DFT results

Compound, Space group, System, Functional, Result
Li2AgO2, Immm, "double counting: following, bands: r2scan, kelvin: 600", "r²SCAN+DMFT at 600 K, paramagnetic", largest long-lived local moment of the paramagnet along a single axis from dynamical mean-field theory 0.57 Bohr magnetons; largest unscreened (instantaneous) local moment along one axis within DMFT 0.78 Bohr magnetons
Cu2HfF8, I422, "double counting: following, bands: r2scan, kelvin: 600", "r²SCAN+DMFT at 600 K, paramagnetic", largest long-lived local moment of the paramagnet along a single axis from dynamical mean-field theory 0.94 Bohr magnetons; largest unscreened (instantaneous) local moment along one axis within DMFT 0.98 Bohr magnetons
PbNi2SnO6, R3, "double counting: following, bands: r2scan, kelvin: 600", "r²SCAN+DMFT at 600 K, paramagnetic", largest long-lived local moment of the paramagnet along a single axis from dynamical mean-field theory 1.87 Bohr magnetons; largest unscreened (instantaneous) local moment along one axis within DMFT 1.91 Bohr magnetons
Ti2Co2NiCuIn2, P-4m2, "double counting: fixed, bands: r2scan, kelvin: 600", "r²SCAN+DMFT at 600 K with a fixed double counting, paramagnetic", largest long-lived local moment of the paramagnet along a single axis from dynamical mean-field theory 0.44 Bohr magnetons